DFT results

With Boltzmann transport at a constant relaxation time (r2SCAN's bands fitted to HSE06's, with spin-orbit coupling), we obtain for Se₃S [P3₁21] (temperature: 600, bands: hse06, doping: 19) a Seebeck coefficient with 10¹⁹ holes per cm³ at 600 K from the bands alone of 470 μV/K, a conductivity mass with 10¹⁹ holes per cm³ at 600 K of 0.60 mₑ, a complexity factor with 10¹⁹ holes per cm³ at 600 K of 5.8, a peak power factor with holes at 600 K for 10 fs of 42.9 μW/(cm K²), a peak power factor with holes at 600 K for 10 fs along the best axis of 59.2 μW/(cm K²) and a ratio of the best axis's peak power factor with holes at 600 K to the worst axis's at that doping of 1.7.

With Boltzmann transport at a constant relaxation time (r2SCAN's bands fitted to HSE06's, with spin-orbit coupling), we obtain for ZnSb₂ [P4₁2₁2] (temperature: 600, bands: hse06, doping: 19) a Seebeck coefficient with 10¹⁹ holes per cm³ at 600 K from the bands alone of 365 μV/K, a conductivity mass with 10¹⁹ holes per cm³ at 600 K of 0.83 mₑ, a complexity factor with 10¹⁹ holes per cm³ at 600 K of 1.0, a peak power factor with holes at 600 K for 10 fs of 11.6 μW/(cm K²), a peak power factor with holes at 600 K for 10 fs along the best axis of 15.1 μW/(cm K²) and a ratio of the best axis's peak power factor with holes at 600 K to the worst axis's at that doping of 3.3.

Calculations on Zn₂AuInTe₄ [I-42m] (temperature: 600, bands: hse06, doping: 19) with Boltzmann transport at a constant relaxation time (r2SCAN's bands fitted to HSE06's, with spin-orbit coupling) yield a Seebeck coefficient with 10¹⁹ holes per cm³ at 600 K from the bands alone of 338 μV/K, a conductivity mass with 10¹⁹ holes per cm³ at 600 K of 0.51 mₑ, a complexity factor with 10¹⁹ holes per cm³ at 600 K of 1.6, a peak power factor with holes at 600 K for 10 fs of 15.6 μW/(cm K²), a peak power factor with holes at 600 K for 10 fs along the best axis of 15.9 μW/(cm K²) and a ratio of the best axis's peak power factor with holes at 600 K to the worst axis's at that doping of 1.1.

Calculations on Ag₃Cu₃Ta₂Te₈ [R3m] (temperature: 600, bands: hse06, doping: 19) with Boltzmann transport at a constant relaxation time (r2SCAN's bands fitted to HSE06's, with spin-orbit coupling) yield a Seebeck coefficient with 10¹⁹ holes per cm³ at 600 K from the bands alone of 393 μV/K, a conductivity mass with 10¹⁹ holes per cm³ at 600 K of 0.67 mₑ, a complexity factor with 10¹⁹ holes per cm³ at 600 K of 2.0, a peak power factor with holes at 600 K for 10 fs of 25.8 μW/(cm K²), a peak power factor with holes at 600 K for 10 fs along the best axis of 27.6 μW/(cm K²) and a ratio of the best axis's peak power factor with holes at 600 K to the worst axis's at that doping of 1.2.

With Boltzmann transport at a constant relaxation time (r2SCAN's bands fitted to HSE06's, with spin-orbit coupling), we obtain for 2H-WTe₂ (temperature: 600, bands: hse06, doping: 19) a Seebeck coefficient with 10¹⁹ holes per cm³ at 600 K from the bands alone of 355 μV/K, a conductivity mass with 10¹⁹ holes per cm³ at 600 K of 0.52 mₑ, a complexity factor with 10¹⁹ holes per cm³ at 600 K of 1.9, a peak power factor with holes at 600 K for 10 fs of 13.9 μW/(cm K²), a peak power factor with holes at 600 K for 10 fs along the best axis of 20.0 μW/(cm K²) and a ratio of the best axis's peak power factor with holes at 600 K to the worst axis's at that doping of 10.4.

With Boltzmann transport at a constant relaxation time (r2SCAN's bands fitted to HSE06's, with spin-orbit coupling), we obtain for InSiTe₃ [R-3] (temperature: 600, bands: hse06, doping: 19) a Seebeck coefficient with 10¹⁹ holes per cm³ at 600 K from the bands alone of 403 μV/K, a conductivity mass with 10¹⁹ holes per cm³ at 600 K of 0.58 mₑ, a complexity factor with 10¹⁹ holes per cm³ at 600 K of 2.7, a peak power factor with holes at 600 K for 10 fs of 28.8 μW/(cm K²), a peak power factor with holes at 600 K for 10 fs along the best axis of 32.4 μW/(cm K²) and a ratio of the best axis's peak power factor with holes at 600 K to the worst axis's at that doping of 1.3.

With Boltzmann transport at a constant relaxation time (r2SCAN's bands fitted to HSE06's, with spin-orbit coupling), we obtain for CdSb₂ [I4₁22] (temperature: 600, bands: hse06, doping: 19) a Seebeck coefficient with 10¹⁹ holes per cm³ at 600 K from the bands alone of 432 μV/K, a conductivity mass with 10¹⁹ holes per cm³ at 600 K of 0.46 mₑ, a complexity factor with 10¹⁹ holes per cm³ at 600 K of 6.2, a peak power factor with holes at 600 K for 10 fs of 61.5 μW/(cm K²), a peak power factor with holes at 600 K for 10 fs along the best axis of 68.1 μW/(cm K²) and a ratio of the best axis's peak power factor with holes at 600 K to the worst axis's at that doping of 1.4.

With Boltzmann transport at a constant relaxation time (r2SCAN's bands fitted to HSE06's, with spin-orbit coupling), we obtain for NbTe3I [C2/c] (temperature: 600, bands: hse06, doping: 19) a Seebeck coefficient with 10¹⁹ holes per cm³ at 600 K from the bands alone of 406 μV/K, a conductivity mass with 10¹⁹ holes per cm³ at 600 K of 0.50 mₑ, a complexity factor with 10¹⁹ holes per cm³ at 600 K of 3.6, a peak power factor with holes at 600 K for 10 fs of 24.6 μW/(cm K²), a peak power factor with holes at 600 K for 10 fs along the best axis of 65.1 μW/(cm K²) and a ratio of the best axis's peak power factor with holes at 600 K to the worst axis's at that doping of 81.3.

With Boltzmann transport at a constant relaxation time (r2SCAN's bands fitted to HSE06's, with spin-orbit coupling), we obtain for AgInS₂ [Pna2₁] (temperature: 600, bands: hse06, doping: 19) a Seebeck coefficient with 10¹⁹ holes per cm³ at 600 K from the bands alone of 469 μV/K, a conductivity mass with 10¹⁹ holes per cm³ at 600 K of 1.34 mₑ, a complexity factor with 10¹⁹ holes per cm³ at 600 K of 1.7, a peak power factor with holes at 600 K for 10 fs of 26.3 μW/(cm K²), a peak power factor with holes at 600 K for 10 fs along the best axis of 34.2 μW/(cm K²) and a ratio of the best axis's peak power factor with holes at 600 K to the worst axis's at that doping of 1.6.

With Boltzmann transport at a constant relaxation time (r2SCAN's bands fitted to HSE06's, with spin-orbit coupling), we obtain for SnS [P4₁2₁2] (temperature: 600, bands: hse06, doping: 19) a Seebeck coefficient with 10¹⁹ holes per cm³ at 600 K from the bands alone of 407 μV/K, a conductivity mass with 10¹⁹ holes per cm³ at 600 K of 0.55 mₑ, a complexity factor with 10¹⁹ holes per cm³ at 600 K of 3.1, a peak power factor with holes at 600 K for 10 fs of 25.2 μW/(cm K²), a peak power factor with holes at 600 K for 10 fs along the best axis of 32.5 μW/(cm K²) and a ratio of the best axis's peak power factor with holes at 600 K to the worst axis's at that doping of 3.0.